{"formula": "bare, unpassivated (110) RuAl", "case": "surface Ru atom (bonded to 6 Al and 4 Ru, and to 3 C and Ru of the adsorbate; 0.4 Å above the adsorbate-free surface's top heavy atom) beside intact adsorbed Ru(EtCp)2, surface coverage 1.00 nm⁻²", "xc": "r2SCAN ΔSCF on r2SCAN+rVV10 geometries", "remark": "its lab check passed, but had no case like this; partly dissociated, with a bond stretched by over 18%; its calibration, in a metal, may not carry over; at best metastable, as a reacted form is lower", "Ru 3d5/2 core-level binding energy relative to E_F (calibrated against one experimental peak) [eV]": 279.46}
{"formula": "amorphous HfO2 with 6.7 OH per nm²", "case": "(cyclopentadienyl)tris(dimethylamido)hafnium adsorbed on a full inhibitor layer of isopropanol (bound by iPrOH + OH* → C3H7O* + H2O; 5.0 per nm²), less one molecule per cell,, 1.19 nm² cell, gas at 10 Pa", "xc": "transition-state theory on optB88-vdW//r2SCAN+rVV10", "remark": "not checked against measurements; one patch of a glass that a learned potential made; with estimated vibrations", "log10 of the equilibrium site occupancy (fraction of sites) by the intact molecule at 250 °C, neglecting reactions": -7.0}
{"formula": "amorphous SiO2 with 4.1 OH per 100 Å² of surface", "case": "reaction O-[C3H9Si]* + HfCl4 → O-HfCl3* + [C3H9Si]Cl at a full inhibitor layer of (dimethylamino)trimethylsilane (bound by SiMe3(NMe2) + H* → SiC3H9* + C2H7N; 2.8 per nm²), 1.45 nm² surface unit cell, gas-phase pressure of 10 Pa", "xc": "transition-state theory on rev-vdW-DF2//r2SCAN+rVV10", "remark": "not checked against measurements; one patch of a glass that a learned potential made; the slab has a lower form; with estimated vibrations", "log10 of the net rate per site in s⁻¹ at 150 °C, ignoring competing reactions": -15.1, "log10 of the net rate per site in s⁻¹ at 250 °C, ignoring competing reactions": -12.4, "log10 of the net rate per site in s⁻¹ at 350 °C, ignoring competing reactions": -10.6}
{"formula": "atomic H adsorbed on Ru(0001) precovered with 1.3 dmbd per nm²", "case": "1.59 nm² cell, dmbd: 2,3-dimethylbutadiene", "xc": "RPBE//rev-vdW-DF2", "remark": "the same calculation in rev-vdW-DF2 missed its lab check on clean surfaces", "formation energy relative to H2(g) [eV]": -0.48}
{"formula": "amorphous In-Ga-Zn oxide (In:Ga:Zn = 2:1:1)", "case": "O atom (bonded to 2 In and 2 Zn; 3.27 Å from the defect) at an O vacancy holding one H (charge -1; as H on metal; the missing O was bonded to 3 In and 1 Zn; nearest metals Zn at 1.9 Å, In at 2.2 Å, In at 2.2 Å, In at 2.8 Å and Zn at 3.5 Å)", "xc": "HSE06 on r2SCAN geometries", "remark": "such values missed their lab check; a learned potential made the glass; it may ionize in a larger cell; metals trap two of the electrons, and in HSE06 such forms are almost never as stable as charge +1", "¹⁷O quadrupole coupling constant (C_Q) [MHz]": -2.34}
{"formula": "an O vacancy near the interface of orthorhombic Hf0.5Zr0.5O2(100) on amorphous SiO2", "case": "1.8 Å into the orthorhombic Hf0.5Zr0.5O2 from interface 1, total charge +1, reaction: H in the O vacancy → the vacancy + H on a nearby anion", "xc": "HISS", "remark": "one path at one site in one model; not checked against measurements", "forward activation energy [eV]": 3.24, "reverse activation energy [eV]": 0.41, "reaction energy [eV]": 2.84}
{"formula": "SiPh(OMe)3 adsorbed on amorphous Si2N2O with 1.7 NH2, 3.4 OH and 3.4 NH per nm²", "case": "molecular adsorbate, areal density 0.85 nm⁻²", "xc": "r2SCAN+rVV10", "remark": "one small patch, and a learned potential made the glass; the surface is metastable, as it has a lower form", "shortest O-H···O hydrogen bond length, from surface H to acceptor O [angstrom]": 1.88, "largest Si-O bond length change, adsorbed minus free molecule [angstrom]": 0.018, "largest C-O bond length change, adsorbed minus free molecule [angstrom]": 0.018}
{"formula": "bare Rh(111)", "case": "surface Rh atom (bonded to 9 Rh, and to O of the adsorbate; 0.1 Å above the adsorbate-free surface's top heavy atom; one of 2 alike) beside intact adsorbed acetylacetone (enol), coverage 1.01 per nm²", "xc": "r2SCAN on r2SCAN+rVV10 geometries", "ground-state q_Bader(Rh) [e]": 0.09, "atoms-in-molecules (AIM) charge on Rh with the core vacancy present and its charge counted [e]": -0.03, "spread of the Rh 3d5/2 initial-state shifts across like atoms (highest minus lowest) [eV]": 0.21}
{"formula": "amorphous In-Zn oxide (In:Zn = 1:1)", "case": "metal with a share of the trapped electrons at interstitial H (charge -1; with two electrons trapped on metals)", "xc": "r2SCAN ΔSCF", "remark": "not checked against measurements; a learned potential made the glass; without the cell's charged background, about 0.2 eV higher per unit of positive charge; some sites may ionize in a larger cell; most sites include a lasting rearrangement of the glass; most sites are probably less stable than at charge +1", "Zn 2p binding energy minus its mean value in the defect-free film (averaged over 6 Zn sites) [eV]": -0.01, "minimum Zn 2p core-level binding-energy shift over 6 Zn sites (relative to the Zn mean in the defect-free film) [eV]": -0.38, "Zn 2p binding energy minus its mean over Zn atoms in the defect-free film, highest of 6 sites where the atom in question is Zn [eV]": 0.21}
{"formula": "isolated neutral Cr–Rb diatomic system", "case": "best candidate found for the electronic ground state", "xc": "scalar-relativistic r2SCAN", "highest occupied molecular orbital (HOMO) energy at r = 1.2 Å [eV]": -3.09, "highest occupied molecular orbital (HOMO) energy at r = 1.3 Å [eV]": -2.89, "highest occupied molecular orbital (HOMO) energy at r = 1.4 Å [eV]": -2.58, "highest occupied molecular orbital (HOMO) energy at r = 1.5 Å [eV]": -2.70, "highest occupied molecular orbital (HOMO) energy at r = 1.6 Å [eV]": -2.79, "highest occupied molecular orbital (HOMO) energy at r = 1.8 Å [eV]": -3.10}
{"formula": "amorphous In-Zn-O with In:Zn = 1:3", "case": "13 O atoms (those within 4 Å of the defect) at an O vacancy holding one H (charge +1; as H on metal; the missing O was bonded to 1 In and 3 Zn; nearest metals Zn at 1.7 Å, In at 2.1 Å, Zn at 2.2 Å, Zn at 2.5 Å and Zn at 3.1 Å)", "xc": "r²SCAN", "remark": "not checked against measurements; a learned potential made the glass; without the cell's charged background, about 0.2 eV higher per unit of positive charge", "mean initial-state chemical shift in O 1s binding energy with respect to the same sites in the defect-free host [eV]": 0.11}
{"formula": "gaseous SCl", "case": "name: sulfur monochloride", "xc": "CCSD(T)//ωB97X-D3(BJ)", "remark": "not checked against measurements", "vertical IP [eV]": 9.68, "vertical electron affinity [eV]": 2.31, "anion VDE [eV]": 2.59}
{"formula": "isolated neutral Na–Xe diatomic system", "case": "pair energy minus the sum of the isolated-atom energies, lowest state found", "xc": "scalar-relativistic LDA", "remark": "not checked against measurements; the basis may hold a barely bound electron too tightly", "E_int at R = 0.35 Å [eV]": 2983.2}
{"formula": "erbium-doped wurtzite AlN (4.17% of cation sites)", "case": "fully relaxed Al46Er2N48 supercell, one special quasi-random structure", "xc": "HSE06", "c-axis longitudinal speed of sound under open-circuit conditions [km/s]": 10.23}
{"formula": "AlN", "sg": "P63mc", "case": "ordered alloy with Mg on 1 of 8 Al sites, wurtzite structure, neutral Al7MgN8 cell of symmetry P3m1, in tension along [0001], other stresses relaxed", "xc": "r²SCAN", "lateral strain ε_lat normal to the plane containing the load axis and [2-1-10] at 14.2% longitudinal tensile strain [%]": -1.7, "lateral strain ε_lat normal to the plane containing the load axis and [2-1-10] at 14.7% longitudinal tensile strain [%]": -1.7, "lateral strain ε_lat normal to the plane containing the load axis and [2-1-10] at 15% longitudinal tensile strain [%]": -1.7, "lateral strain ε_lat normal to the plane containing the load axis and [2-1-10] at 15.3% longitudinal tensile strain [%]": -1.7}
{"formula": "*CH3C(O)O → *CH2C(O)O + *H over Mo(111)", "xc": "harmonic transition-state theory on r2SCAN+rVV10//rev-vdW-DF2", "remark": "the same calculation in rev-vdW-DF2 missed its lab check on barriers", "log10(k_1/s⁻¹), forward step, T = 200 °C": 4.1, "log10(k_1/s⁻¹), forward step, T = 300 °C": 5.5, "log10(k_1/s⁻¹), forward step, T = 400 °C": 6.4, "log10 of the reverse reaction rate per site in s⁻¹ at unit coverages and 300 °C": 1.4}
{"formula": "the aqueous cleavage of the Ge-Si bond of GeH2(OH)-SiH3 (a cluster model of SiGe) by water", "case": "3 further explicit waters, in pure water, direct path with no adduct", "xc": "LC-ωPBE-D3(BJ)/SMD//B3LYP-D4", "remark": "this method missed its lab check; ωB97M-V's barriers for Ge and SiGe are far above those from measured etch rates", "overall free-energy barrier ΔG‡ (25 °C, largest climb from the reactants or any earlier minimum) [kJ mol⁻¹]": 179.2, "base-10 logarithm of the per-bond Eyring rate (s⁻¹) in neat water at 25 °C": -18.6}
{"formula": "a-Ga2O3", "case": "O atom (bonded to 3 Ga at 1.85 to 1.93 Å) (the lower in coupling of 2 such), defect-free quenched configuration #3", "xc": "LAK on r2SCAN geometries", "remark": "such values missed their lab check; a learned potential made the glass", "¹⁷O quadrupole coupling constant (C_Q) [MHz]": 5.19}
{"formula": "InAs", "sg": "F-43m", "case": "Mg on In's site at the antiphase boundary on (110), after sliding sideways from the ideal structure, charge -1", "xc": "HSE06 on r2SCAN geometries", "remark": "not checked against measurements", "segregation energy at the site closest to the fault plane (negative = bound) [eV]": 0.440, "segregation energy at the lowest-energy site near the fault (negative = bound) [eV]": -0.052}
{"formula": "gaseous dichlorobis(cyclopentadienyl)zirconium (ZrCp2Cl2)", "case": "C atom (bonded to H, 2 C and Zr; one of 10 alike), isolated molecular species", "xc": "HSE06 ΔSCF on r2SCAN+rVV10 geometries", "remark": "its lab check passed, but lacked some of these elements", "carbon 1s ionisation energy referred to the vacuum level and calibrated against one measured line [eV]": 290.60, "C 1s core-level shift with respect to C bound to 4 H atoms in gaseous CH4 [eV]": -0.24}
{"formula": "VSi2", "sg": "P6222", "case": "jump of one host Si atom into a neighboring Si vacancy, 2.56 Å jump with fractional vector 0.33, 0.65, 0", "xc": "PBEsol", "remark": "not checked against measurements", "activation barrier for the jump [eV]": 0.53}
{"formula": "gas-phase dissociative ionization e⁻ + Zn(acac) → Zn + acac⁺ (rearranged) + 2 e⁻", "case": "acac: acetylacetonato", "xc": "r2SCAN-D4//ωB97X-D3(BJ)", "remark": "not checked against measurements", "thermochemical threshold E_th(0 K) [eV]": 10.29}
{"formula": "lanthanum-doped Hf0.5Zr0.5O2 in the polar Pca2_1 phase, La on 6.25% of cation sites with compensating V_O on 1.56% of O sites", "case": "(111) film with ε_xx = ε_yy = -1% in the film plane, one Hf15Zr15La2O63 SQS supercell, homogeneous reversal, former spacer layers carrying the polarization afterwards and former polar layers acting as spacers", "xc": "r²SCAN", "remark": "not checked against measurements", "energy barrier to polarisation reversal, ΔE_b [meV per formula unit]": 53.4, "relative energy of the reversed state (initial state = 0, dopants not redistributed) [meV per formula unit]": 30.5, "P_s = ΔP/2 along the c axis [μC cm⁻²]": 46.8}
{"formula": "aqueous cleavage of the Ge-O bond of Ge(OH)3-OH by H2O2 (keeping its O-O bond)", "case": "associative pathway, 3 additional explicit waters, etchant concentration 1 mol/L", "xc": "ωB97M-V/SMD//B3LYP-D4", "remark": "this method missed its lab check", "overall free-energy barrier ΔG‡ (25 °C, largest climb from the reactants or any earlier minimum) [kJ mol⁻¹]": 66.6, "base-10 logarithm of the per-bond Eyring rate in s⁻¹ at 25 °C and an etchant concentration of 1 mol L⁻¹": 1.1, "log_10 of the per-bond second-order Eyring rate constant (M⁻¹ s⁻¹) at 25 °C in the dilute limit": 1.1}
{"formula": "aqueous [TaOCl(OH)4]²⁻", "case": "distorted octahedral, singlet", "xc": "B3LYP-D4/C-PCM with no outer waters", "largest harmonic vibrational wave number ν̃ [cm-1]": 3810}
{"formula": "Al(CH3)2Cl* on Al-terminated θ-CuAl2(001) with 8.2 Cl* per nm² already present", "case": "lateral cell area: 1.46 nm²", "xc": "optB88-vdW//rev-vdW-DF2", "remark": "the same calculation in rev-vdW-DF2 missed its lab check on clean surfaces; the surface itself rearranges; it binds differently on the clean surface", "adsorption energy relative to that on the clean surface (positive = destabilized) [eV]": 0.80}
{"formula": "zinc-blende Si0.5Ge0.5", "sg": "F-43m", "case": "V_Si–H_i pair, an ordered alloy, charge 0, spin 1/2, about Cs symmetry, nucleus: Si with 4 Ge at 2.40 to 2.41 Å, 6.08 Å from the atom with the most spin, mean of 2 alike", "xc": "HSE06", "remark": "the isotropic part lacks core polarization", "²⁹Si Fermi contact term [MHz]": -12.0, "A_dip(²⁹Si) (A∥ = A_iso + 2A_dip) [MHz]": -2.43}
{"formula": "the Σ13 (320)[001] symmetric tilt grain boundary in fluorite NiSi2", "xc": "r²SCAN", "closest Ni-Ni approach [angstrom]": 2.43, "nearest-neighbor Ni-Si distance (shortest) [angstrom]": 2.22, "closest Si-Si approach [angstrom]": 2.36}
{"formula": "rs-Al0.67Sc0.33N with 16.7 cation% La", "case": "fully relaxed Al24Sc16La8N48 supercell, one special quasi-random structure", "xc": "HSE06 on r2SCAN+rVV10 geometries", "remark": "not checked against measurements", "valence-band maximum relative to that of the wurtzite phase, aligned at the anions [eV]": 0.35, "ΔCBM vs. wurtzite, anion alignment [eV]": -0.67}
{"formula": "clean Cu(111)", "case": "reaction CH3S* + H2 → MeSH + H* at a full inhibitor layer of methanethiol (bound by MeSH → CH3S* + ½ H2; 6.1 per nm²), slab cell with a surface area of 1.48 nm²", "xc": "rev-vdW-DF2//r2SCAN+rVV10", "remark": "r2SCAN+rVV10 missed its lab check on layers' densities and losses; a higher saddle may lie on the way", "activation barrier relative to the adsorbed state [eV]": 1.02, "transition-state level, with the zero of energy at the separated reactants [eV]": 0.97}
{"formula": "amorphous TiSi", "case": "melt-quenched", "xc": "PBEsol", "remark": "a learned potential made the glass", "DOS at E_F [states/(eV atom)]": 0.65, "energy above the Pnma crystal [eV/atom]": 0.269}
{"formula": "Al3Sc", "sg": "Pm-3m", "case": "Fe_Sc, rich conditions defined by equilibrium with the elemental solids or by vacancy formation energies falling to zero, other intermetallic or compound phases disregarded", "xc": "r²SCAN", "remark": "not checked against measurements", "heat of solution of bulk iron at the Al-rich limit [eV]": 0.52, "heat of solution of bulk iron at the Sc-rich limit [eV]": 2.49}